Computed values

Formula  Space group  Case  Theory  Remark  Result  experimental value
ZrRuSi2  Pmc21  -  DFT-PBE  -  density of states within about 0.2 eV of the Fermi level 0.467 states/eV per atom  -
monoclinic InGaO$_3$  -  (100) slab, 6.4 Å film  DFT-PBE  doubtful: it includes the strain energy of another functional's geometry  surface energy 0.44 J/m²  -
zinc selenide (ZnSe)  -  (110) slab, 11.9 Å film  DFT-PBEsol  -  surface energy 0.41 J/m²  surface energy 0.6 J/m² ((110) face, fracture energy, fracture experiments)
B3 O6 Sc1  C2, no. 5  Pb-for-Sc substitution, 1 in 4  DFT (r2SCAN)  -  net spin moment of the cell 1 μB; largest spin moment on one atom 0.152 μB  -
Ag1 Au3 In1  P3m1, no. 156  -  DFT (r2SCAN)  -  lattice constant a 4.553 Å; lattice constant c 5.693 Å  -
Sb2 Sn1 Te4  -  neutral Sb on the Sn site in a sheet, 28-atom cell  DFT-PBE  doubtful: the moment doesn't fit the electron count, so bands are partly filled on this k-mesh  net spin moment of the cell 0.647 μB; largest spin moment on one atom 0.056 μB  -
Ge1 Mo1 Si5 W2  Cm, no. 8  -  DFT-PBE  -  energy of formation -0.31 eV per atom  -
Co1 Hf2 Ni3 Si4  Cm, no. 8  -  DFT-PBEsol  -  lattice constant a 10.29 Å; lattice constant b 3.706 Å; lattice constant c 7.414 Å; density 8.871 g/cm³; mean distance to the nearest neighbour 2.354 Å; β of the conventional cell 111.2 °  -